Calculated properties

formula; case; method; remark; ground-state IAO charge of Al [e]
a-ZrO2 on a-Al2O3; "Al atom (bonded to 3 O at 1.79 to 1.94 Å; 1.6 Å from the defect's centre; 4.1 Å into the amorphous Al2O3 from the interface) at an O vacancy (charge 0; 3.0 Å into the amorphous Al2O3 from the interface) in a stack"; HSE06; one small model of the interface; 0.87
a-HfO2 on a-In2O3; "added Al atom (bonded to 4 O at 1.75 to 1.82 Å; 3.3 Å into the amorphous In2O3 from the interface) at Al on In's site with added H (charge +3; 4.1 Å into the amorphous In2O3 from the interface) in a stack"; HSE06; "one small model of the interface; includes a wider rearrangement of the stack"; 1.27
amorphous Al2O3 on the (001) surface of bixbyite In2O3; "Al atom (bonded to 4 O at 1.73 to 1.85 Å; 1.9 Å from the defect's centre; 0.9 Å into the amorphous Al2O3 from the interface) at an O vacancy (charge +2; 0.1 Å into the amorphous Al2O3 from the interface) in a stack"; HSE06; "one small model of the interface; includes a wider rearrangement of the stack"; 1.34